DFT results

Formula; System; Method; Remark; Energy relative to bulk rutile (P42/mnm) [meV per cation]
freestanding rutile-type TiO2 (P42/mnm) nanosheet with (001) faces and a thickness of 10 cation layers; no adsorbates; r2SCAN+rVV10; "not checked against measurements; these methods wrongly put other TiO2 phases below rutile"; 437.9